First-principles data

| Compound | Symmetry | Theory | Remark | Energy of mixing from V2MoPd and W2MoPd in the P4/nmm structure [meV/atom] |
|---|---|---|---|---|
| tetragonal PdMoWV | #107 | r²SCAN+SOC | doubtful: it includes the strain energy of another functional's geometry | 13.03 |